crystal  system  theory  remark  result
α-Al2O3  vacancy-Zn pair (V(Al)–Zn(Al)), charge state -1, total spin 3/2, approximate point group C1  PBEsol on HSE06 geometries  the ground state is unsure  integrated spin density summed over all Al sites -0.01 electrons; integrated spin density summed over all O sites 2.93 electrons; integrated spin density summed over all Zn sites 0.08 electrons
wurtzite AlN  S-Li pair (S(N)–Li(Al)), charge q = +1, electron spin 1, symmetry ≈ Cs  PBEsol on HSE06 geometries  -  integrated spin density summed over all Al sites 0.06 electrons; integrated spin density summed over all Li sites 0.05 electrons; integrated spin density summed over all N sites 1.72 electrons; integrated spin density summed over all S sites 0.16 electrons